Calculated properties

reaction Ru(chd)(CO)* → Ru(CO)* + chd* on Ru(10-11), chd: 1,3-cyclohexadiene by rev-vdW-DF2 (remark: this method missed its lab check; close to its periodic image, so may depend on the cell's size; the barrier may be too low, as DFT didn't follow the whole path; DFT didn't follow the whole path) → intrinsic activation energy of the surface step, from the adsorbed reactant 1.35 eV
decomposition of adsorbed Mo(CO)₅ to adsorbed Mo(CO)₄ and adsorbed CO on the Mo(321) surface by optB88-vdW//rev-vdW-DF2 (remark: the same calculation in rev-vdW-DF2 missed its lab check; the barrier may be too low, as DFT didn't follow the whole path) → intrinsic activation energy of the surface step, from the adsorbed reactant 0.10 eV